Calculated properties

## orthorhombic La2CuInSe5 [Cmc21, orthorhombic]
r²SCAN results
pressure derivative of the band gap: 24.6 meV/GPa
calculated dE_g/d ln V: -1.72 eV
calculated aV (lowest direct gap): -1.72 eV
bulk modulus: 69.9 GPa

## orthorhombic YCo5Ga7 [Imm2, orthorhombic]
r²SCAN results
formation enthalpy: -0.29 eV atom⁻¹

## tetragonal La2ZnGa3Al4 [P-4m2, tetragonal]
r²SCAN results
CIELAB lightness: 81
color coordinate a*: 1
yellowness (b*): 0.00
C*ab: 1

## cubic Y12Ni6P [Im-3, cubic]
r²SCAN results
CIELAB lightness: 75
color coordinate a*: 1
yellowness (b*): -3
C*ab: 3

## ScNiC [P42/mmc]
r²SCAN results
unscreened plasma frequency: 3.68 eV
RMS Fermi velocity: 4.03 ×10⁵ m/s
electrical resistivity times electron MFP: 15.6 ×10⁻¹⁶ Ω m²
minimum plasma energy ħω_p: 0.84 eV
maximum Drude plasma frequency: 4.47 eV
product of resistivity and electron mean free path along the most favourable axis: 10.7 ×10⁻¹⁶ Ω m²

## orthorhombic MgRu6Si5 [Immm, orthorhombic]
r²SCAN results
ρλ product along the least favorable axis: 16.9 ×10⁻¹⁶ Ω m²

## orthorhombic Sr2ZnSe3 [Pnma, orthorhombic]
HSE results
calculated minimum direct band gap: 2.89 eV
calculated band-gap energy (incl. SOC): 2.80 eV

## tetragonal Ni5SnP [P4/mmm, tetragonal]
r²SCAN results
CIELAB lightness: 80
color coordinate a*: 0.00
yellowness (b*): 8
C*ab: 8